Simulation summary

According to LDA, Li3Mg in Fm-3m, #225 has a K0 of 21 GPa.
According to PBE, HfZrSiGeO8 in P2, #3 has a K0 of 178 GPa.
According to PET-OMAD-S+D3(BJ) (machine-learned potential), ZnBi2Se4 in R-3m, #166 has a K0 of 53 GPa.
At the PBEsol level, GaAlNP in Pmn21, #31 shows a K0 of 114 GPa.
According to SevenNet-l3i5 (machine-learned potential), TaV3Zr4C4N4 in P3m1, #156 has a K0 of 245 GPa.
At the EAM (force field) level, Fe3Ni5 in P2/m shows a K0 of 151 GPa.
According to PET-OMat-S (machine-learned potential), CoNi3H4 in Pm-3m, #221 has a K0 of 211 GPa.
According to PBEsol, K2Na4MnCl8 in I4/mmm has a K0 of 20 GPa.
At the SevenNet-0+D3(BJ) (machine-learned potential) level, Cu3AgIn4S8 in C2, #5 shows a K0 of 62 GPa.
According to rVV10, Ge4SeS3 in R3m has a K0 of 40 GPa.
According to PET-OMAD-S (machine-learned potential), MgZnSe2 in P63mc, #186 has a K0 of 53 GPa.
At the PBEsol level, MnCo in P4/mmm, #123 shows a K0 of 284 GPa.
At the PET-OMat-S (machine-learned potential) level, Hf3Ti5N4 in Amm2, #38 shows a K0 of 192 GPa.
According to PBE, SnGe2SeTe2 in P3m1, #156 has a K0 of 33 GPa.
At the PET-OMat-S (machine-learned potential) level, Cd3Hg2Se2Te3 in R3m, #160 shows a K0 of 37 GPa.
According to SevenNet-l3i5 (machine-learned potential), Fe2Co3Ni3 in P-4m2, #115 has a K0 of 182 GPa.
At the PET-OMat-S (machine-learned potential) level, Cd3Zn2Te5 in Imm2 shows a K0 of 37 GPa.
According to MACE-MPA-0 (machine-learned potential), SnGeO4 in Cmmm has a K0 of 190 GPa.
According to MACE-MPA-0 (machine-learned potential), InAuNiSn in P3m1 has a K0 of 83 GPa.
According to PET-OMat-S+D3(BJ) (machine-learned potential), W2MoS5Se in Cm, #8 has a K0 of 56 GPa.
According to PET-MAD-S 1.6 (machine-learned potential), Al2InGa3As4N2 in Cm, #8 has a K0 of 88 GPa.
At the PET-OMat-S (machine-learned potential) level, Ga5Al2As3Sb4 in R3m, #160 shows a K0 of 49 GPa.
At the r²SCAN level, willemite-II Si3N4 shows a K0 of 274 GPa. When Si3N4 (phase not stated) is measured, the bulk modulus is 235 GPa (ceramic).
At the PBEsol level, Sn3STe2 in P-3m1, #164 shows a K0 of 51 GPa.